| compound | symmetry | case | functional | remark | result |
|---|---|---|---|---|---|
| Ba4S3O | C2/m | on the lattice of Ra4S3O | PBEsol | without LO-TO splitting | top zone-centre optical mode 252 cm-1 |
| Mn-Pb-Al compound MnPbAl$_{2}$ | I4/mmm | using the MnGaAl$_{2}$ cell parameters | r2SCAN | - | frequency of the lowest Γ-point optical mode (negative values denote imaginary frequencies) 128.5 cm-1 |
| Ir-Ga compound IrGa$_{2}$ | Immm | - | r2SCAN | - | electronic DOS in a window of about ±0.2 eV centered on the Fermi energy 0.207 states/eV per atom; Fermi velocity averaged over the Fermi surface 7.595 10⁵ m/s; ħω_p (directional average) 5.035 eV; orientationally averaged ρλ figure of merit 17.20 10⁻¹⁶ Ω m² |
| LiHfPtTl | F-43m | - | PBEsol | - | harmonic mean of the directional hole effective masses 0.500 m_0; Voigt–Reuss–Hill shear modulus 58.52 GPa; Young's modulus E in the Hill approximation 153.6 GPa; stiffness matrix element C11 176.5 GPa; stiffness matrix element C12 116.4 GPa |
| V2PdN | P63/mmc | - | PBEsol | - | formation energy from the elements -0.85 eV per atom |
| tantalum zirconium titanium silicide (Ta$_{4}$Zr$_{3}$TiSi$_{4}$) | C2/m | - | r2SCAN | - | electronic DOS in a window of about ±0.4 eV centered on the Fermi energy 0.580 states/eV per atom; max. Γ phonon freq. (computed cell) 403.1 cm-1; TaTiSi–TaZrSi mixing energy (I4/mmm endmembers as reference) 8.696 meV per atom |
| Co-Pd compound CoPd$_{3}$ | Pm$\bar{3}$m | - | PBEsol | - | V/N 13.7 Å³ per atom |
| Al$_{2}$Ga$_{2}$Te$_{3}$S$_{3}$ | Cm | - | optB86b-vdW | - | computed bandgap energy 0.97 eV |